* gas-to-solid reaction forming one ZrSi2(s) from ZrCl4(g) and 4/3 Si3H8(g), with 2 SiCl2(g) and 16/3 H2(g) as by-products: rev-vdW-DF2 (remark: this method missed its lab check, putting depositions too far uphill) ΔE_rxn (electronic) 2.46 eV, free energy of reaction, ΔG_r, at 200 °C and a partial pressure of 1 bar for each gas -0.43 eV, free energy of reaction, ΔG_r, at 300 °C and a partial pressure of 1 bar for each gas -0.97 eV, free energy of reaction, ΔG_r, at 400 °C and a partial pressure of 1 bar for each gas -1.51 eV
* monoclinic hafnium dioxide in P21/c, Al_{Hf}-Al_{Hf} complex, net magnetization 1 μB (q = -1), 0 μB (q = -2), metastable geometry for q = -1: HSE06 (remark: one charge is never the lowest (negative U)) ΔQ (-1/-2) 2.85 amu^½ Å, largest single-atom relaxation between charge states -1 and -2 0.25 Å